Calculated properties

r2SCAN with hybrid band edges predicts that the amorphous ZrO2/3C-SiC insulator-semiconductor interface (remark: a learned potential made the glass; this method failed its lab check) has a CBO (insulator relative to the semiconductor) of 1.965 eV and a VBO (barrier for holes) of 1.262 eV. As measured, the interface of ZrO2 with SiC (4H) has a conduction band offset of 1.6 eV (ZrO2's edge is the higher). r2SCAN+rVV10 with HSE06 band edges gives a Ni2Si(001) [Pnma]/ScAlN2(100) [Pmc21] [wurtzite (11-20)] stack (remark: this method failed a lab check: a barrier's change between two metals on one substrate) a barrier height ΦBn of 2.51 eV and a barrier height ΦBp of 1.70 eV. r2SCAN+rVV10 with HSE06 band edges gives a NbAs2(10-1) [C2/m]/BN(0001) [P63/mmc] stack (remark: this method failed a lab check: a barrier's change between two metals on one substrate) a barrier height ΦBn of 3.55 eV and a barrier height ΦBp of 1.97 eV. r2SCAN with HSE06 band edges predicts that ZrCr2 on N-terminated diamond(001) (remark: this method failed its lab check) has a barrier height ΦBn of 2.90 eV and a barrier height ΦBp of 2.40 eV. r²SCAN predicts that the interface of Pd(001) on GaAs(001) (remark: an idealized interface; this method failed its lab check on Si and Ge) has an n-type Schottky barrier height of 0.55 eV and a SBH for holes of 0.41 eV. r2SCAN with HSE06 band edges predicts that the HfW2/Ge(111) interface (remark: this method failed its lab check) has a barrier height ΦBn of 0.55 eV and a barrier height ΦBp of 0.10 eV. r2SCAN+rVV10 with HSE06 band edges gives the ZrO2(001) (tetragonal zirconia type)–Rh(001) interface a barrier height ΦBn of 1.83 eV. r2SCAN+rVV10 with HSE06 band edges gives the TiO2(001) (anatase type)–Rh(111) interface a barrier height ΦBn of 0.61 eV. Experimentally, Rh on TiO2 (rutile) has a Schottky barrier for electrons of 0 eV (n-type, in hydrogen atmosphere). r2SCAN with HSE06 band edges gives YAg on AlGaAs2(001) (remark: this method failed its lab check) a barrier height ΦBn of 0.24 eV and a barrier height ΦBp of 1.49 eV. r2SCAN with HSE06 band edges gives the ScRu/InAs(110) interface (remark: this method failed its lab check) a barrier height ΦBn of -0.55 eV and a barrier height ΦBp of 0.80 eV. r2SCAN with HSE06 band edges gives the ScRh/Ge(111) interface (remark: this method failed its lab check) a barrier height ΦBn of 0.41 eV and a barrier height ΦBp of 0.24 eV. r2SCAN+rVV10 with HSE06 band edges gives a VN(100) [Fm-3m]/CuAlS2(110) [I-42d] stack (remark: this method failed a lab check: a barrier's change between two metals on one substrate) a barrier height ΦBn of 1.77 eV and a barrier height ΦBp of 1.36 eV. r2SCAN with HSE06 band edges predicts that the AuGa2/diamond(111) interface (remark: this method failed its lab check) has a barrier height ΦBn of 4.00 eV and a barrier height ΦBp of 1.29 eV. r2SCAN with HSE06 band edges gives the RhSi/Si(110) interface, with Pt segregation (remark: this method failed its lab check) a barrier height ΦBn of 0.67 eV and a barrier height ΦBp of 0.45 eV. r2SCAN with HSE06 band edges predicts that the MgLa/3C-SiC(001) interface (remark: this method failed its lab check) has a barrier height ΦBn of 0.55 eV and a barrier height ΦBp of 1.67 eV. HSE predicts that Sb_(Ge,Si) at the NiSi0.5Ge0.5(010)/Si0.5Ge0.5(001) interface (areal density 1.62 × 10¹⁴ cm⁻²) (remark: an idealized interface; the same calculation in r2SCAN failed its lab check) has an n-type Schottky barrier height of 0.50 eV and a SBH for holes of 0.42 eV.